Sr4NpN4 (space group C2/m, #12); r²SCAN+rVV10; Np-site μ_spin magnitude (incl. SOC): 0.95 μB
Ta2PdGa3 (space group P63/mmc, #194); DFT-r2SCAN; electron occupation of the 5d subshell per tantalum atom: 4.1; band center ε_5d − EF of occupied Ta states: -2.08 eV; electron occupation of the 4d subshell per palladium atom: 9.2; band center ε_4d − EF of occupied Pd states: -4.22 eV; electron occupation of the 4s subshell per gallium atom: 0.9; band center ε_4s − EF of occupied Ga states: -7.95 eV
Rb8OBr3Cl3 (space group R-3m); r²SCAN+rVV10; formation energy: -1.92 eV per atom
Cs2LiAgSe2 (space group Ibam, #72); r²SCAN+rVV10; formation energy: -1.10 eV per atom
PtO2 (platinic oxide) (space group R-3m, #166); r²SCAN+rVV10; hole effective mass in the ab plane: 4.4 m_e; m*h,∥c: 2.1 m_e
WMo3Te4Se4 (space group P3m1, #156); r²SCAN+rVV10 shifted to the HSE06 gap; long-wavelength refractive index: 3.80; high-frequency dielectric constant: 14.4; real refractive index (589 nm): 4.57; long-wavelength birefringence: 0.802; birefringence value (Δn) at λ = 589 nm: 1.142; photon energy at which the direct absorption coefficient reaches 1 μm⁻¹: 1.52 eV
PbMnCl6 (space group C2/c, #15); r²SCAN+U+rVV10 shifted to the HSE06 gap; long-wavelength refractive index: 2.30; high-frequency dielectric constant: 5.28; real refractive index (589 nm): 2.84; long-wavelength birefringence: 0.053; birefringence value (Δn) at λ = 589 nm: 0.437; photon energy at which the direct absorption coefficient reaches 1 μm⁻¹: 2.07 eV
CoIr6Ga5 (space group Immm, #71); DFT-r2SCAN; resistivity × MFP, worst axis: 28.4 ×10⁻¹⁶ Ω m²; spin polarization of the current: 31 %
K2Sn3I8 (space group C2/m, #12); r²SCAN+rVV10; average QTAIM atomic volume of K: 23.0 Å³; average QTAIM atomic volume of Sn: 25.2 Å³; average QTAIM atomic volume of I: 53.2 Å³
La6Co2Pd (space group P-31m, #162); r²SCAN+rVV10; Drude plasma frequency: 2.94 eV; rms Fermi velocity ⟨v_F²⟩^(1/2): 3.24 ×10⁵ m/s; ρ0λ product: 19.8 ×10⁻¹⁶ Ω m²; minimum unscreened plasma frequency: 2.81 eV; max. plasma freq.: 3.20 eV; product of resistivity and electron mean free path along the most favourable axis: 16.7 ×10⁻¹⁶ Ω m²
CaAu4InGa2 (space group R-3m, #166); DFT-r2SCAN; reflection dip wavelength λ_dip: 480 nm; reflectance R(λ_dip): 70 %
Tm3Co2Ge4 (space group C2/m, #12); DFT-r2SCAN; average QTAIM atomic volume of Tm: 15.5 Å³; average QTAIM atomic volume of Co: 14.4 Å³; average QTAIM atomic volume of Ge: 21.7 Å³
CuSnBr3 (space group C2/m, #12); r²SCAN+rVV10 shifted to the HSE06 gap; theoretical absorption threshold measured from the band-gap energy: 0.51 eV; photon energy at which the direct absorption coefficient reaches 10 μm⁻¹: 3.63 eV; direct absorption coefficient at 589 nm: 0.00 per μm; maximum theoretical PV efficiency for a 0.5-micrometer-thick absorber (direct absorption only): 4.9 %
Zr3CoIr2Al3 (space group P-62m, #189); DFT-r2SCAN; electron occupation of the 3p subshell per aluminum atom: 2.3; band center ε_3p − EF of occupied Al states: -3.10 eV
Mg4Cu2Ga5 (space group P2/m, #10); DFT-r2SCAN; Drude plasma frequency: 6.61 eV; rms Fermi velocity ⟨v_F²⟩^(1/2): 9.63 ×10⁵ m/s; ρ0λ product: 11.7 ×10⁻¹⁶ Ω m²; minimum unscreened plasma frequency: 5.61 eV; max. plasma freq.: 7.94 eV; product of resistivity and electron mean free path along the most favourable axis: 8.91 ×10⁻¹⁶ Ω m²
Cs3CoO3 (space group Cmcm, #63); r²SCAN+U+rVV10; Co–O nearest-neighbor distance: 1.77 Å; Cs–O nearest-neighbor distance: 2.88 Å
Y10NiSb5 (space group Pmc21, #26); r²SCAN+rVV10; theoretical band gap Eg: 0.00 eV
Tl2Ni(H2P2O7)2·2H2O (space group P-1, #2); r²SCAN+U+rVV10 shifted to the HSE06 gap; refractive index n at 38° from [100] (λ = 589 nm): 1.68; n(589 nm) at 45° from the b axis: 1.68; principal refractive index at 589 nm (axis inclined 23° to c): 1.71
CeRuSi (space group P4/nmm, #129); DFT-r2SCAN; PDOS(EF) of cerium 5d orbitals per eV per atom of Ce: 0.89; PDOS(EF) of cerium 4f orbitals per eV per atom of Ce: 1.21; PDOS(EF) of ruthenium 4d orbitals per eV per atom of Ru: 0.40; PDOS(EF) of silicon 3p orbitals per eV per atom of Si: 0.27
Tl2SrUF8 (space group Pmmm, #47); r²SCAN+U; mean atomic volume: 18.1 Å3/atom
Zr4BiSbAs2 (space group P-6m2, #187), Mössbauer signal from 121Sb nuclei; DFT-r2SCAN; antimony isomer shift referenced to InSb: 1.43 mm/s; quadrupole coupling eQV_zz at the Sb site: 1.80 mm/s; zz component of the Sb electric-field-gradient tensor in its principal axis system: -4.11 ×10²¹ V/m²; EFG asymmetry (Sb): 0.00
La3Ni4Al4 (space group I-43m, #217); DFT-r2SCAN; total magnetic moment per atom: 0.11 μ_B/atom
BaSr2Zn2 (space group C2/c, #15); DFT-r2SCAN; mean net atomic charge of Ba from Bader analysis: 1.05 e; mean net atomic charge of Sr from Bader analysis: 0.76 e; mean net atomic charge of Zn from Bader analysis: -1.28 e
PbUF6 (space group Cmme, #67); r²SCAN+U; total magnetic moment per atom: 0.00 μ_B/atom